DFT results

[DFT (PBEsol)] BiAlCl6 [R-3]: formation energy = -1.26 eV/atom
[DFT (PBEsol)] Rb2CuBr7 [I4/mmm]: formation energy = -0.96 eV/atom
[DFT-LDA] Se2Cl [C2/m]: formation energy = -0.23 eV/atom
[r2SCAN meta-GGA] In4Al2P3Sb2As [R3]: formation energy = -0.31 eV/atom
[r2SCAN meta-GGA] Fe2Sn [P-3m1], FM ordering (remark: doubtful: it includes the strain energy of another functional's geometry): formation energy = 0.27 eV/atom
[RPA@r²SCAN] LiNbRuPb [F-43m] (remark: doubtful: it includes the strain energy of another functional's geometry): formation energy = -0.17 eV/atom
[DFT (PBEsol)] Hf2FeGe [Cmcm]: formation energy = -0.55 eV/atom
[DFT-LDA] Ti10PdPt [C2/m] (remark: doubtful: it includes the strain energy of another functional's geometry): formation energy = -0.27 eV/atom